Simulation summary

With DFT-PBEsol, we obtain for Ba on the K site (Ba_K) in K3B2Nb3O12 (P31m) (sublattice concentration 1/6) (remark: doubtful: two programs disagree under PBEsol) a substitutional energy of -2.00 eV.
Calculations on Se on the N site (Se_N) in B1 HfN (sublattice concentration 1/16) with DFT (r2SCAN) (remark: doubtful) yield a substitutional energy of 5.33 eV.
Calculations on Cl on the C site (Cl_C) (site 1 of 2) in Nb2TiC3 (C2/m) (sublattice concentration 1/15) with DFT-PBE yield a substitutional energy of 1.57 eV.
With DFT (r2SCAN), we obtain for vanadium on the Nb site in TaNb2Co3 (P4/mmm) (sublattice concentration 1/8) a substitutional energy of 0.05 eV.